Simulation summary

monoclinic zirconia in P21/c, No. 14, Ga on the Zr site paired with Nb on the Zr site, charge -1, spin 1/2, about C1 symmetry, nucleus: Zr with 7 O at 2.06 to 2.27 Å, 3.43 Å from the atom with the most spin / PBEsol on HSE06 geometries (remark: hardly checked against measurements for such a metal; the isotropic part lacks core polarization) / anisotropic component (A∥ − A_iso)/2 of the ⁹¹Zr hyperfine tensor 0.81 MHz
HZO (HfZrO4) in Pc, No. 7, F on the O site paired with La on the Hf site, polar orthorhombic phase, Hf and Zr in alternate (001) planes, charge -1, spin 1/2, on the O site with 1 Hf and 2 Zr at a mean 2.11 Å, about C1 symmetry, nucleus: Zr with 6 O at 2.10 to 2.40 Å and 1 F at 2.16 Å, with the most spin / r2SCAN on HSE06 geometries (remark: hardly checked against measurements for such a metal; the orbital term is left out, and may be large; the isotropic part lacks core polarization; in a test radical the isotropic part was over 25% off the all-electron value) / anisotropic component (A∥ − A_iso)/2 of the ⁹¹Zr hyperfine tensor -11.5 MHz